r²SCAN gives CaIrO3 (space group P6322) (at 6 GPa) a density of states within about 0.2 eV of the Fermi level of 0.517 states/eV per atom.
GGA-PBEsol predicts that Co4Cu3Al (space group Cm) has a density of states within about 0.2 eV of the Fermi level of 0.996 states/eV per atom, a spin polarisation near the Fermi level of -58.22 % and a largest spin moment on one atom of 1.477 μB.
GGA-PBEsol predicts that Co4PdSc5 (space group No. 123) has a density of states within about 0.2 eV of the Fermi level of 0.542 states/eV per atom.
mBEEF gives MgLuPd4In2 (space group R-3m) a density of states within about 0.2 eV of the Fermi level of 0.351 states/eV per atom.
r2SCAN+SOC predicts that IrV (space group No. 221) has a density of states within about 0.2 eV of the Fermi level of 1.021 states/eV per atom, a largest spin moment on one atom of 1.481 μB and a largest orbital moment on one atom, in size of 0.053 μB.
LDA+SOC predicts that CaYAg2Ga4 (space group Amm2) has a density of states within about 0.2 eV of the Fermi level of 0.341 states/eV per atom.
SCAN+rVV10 gives Ba4O3 (space group No. 166) (pressure: 1 GPa) a density of states within about 0.2 eV of the Fermi level of 0.359 states/eV per atom.
HSE12s gives FeHfPd6 (space group No. 123) (-1.6% isotropic strain within the (001) plane) a density of states within about 0.2 eV of the Fermi level of 0.190 states/eV per atom, a spin polarisation near the Fermi level of -1.83 % and a largest spin moment on one atom of 4.080 μB.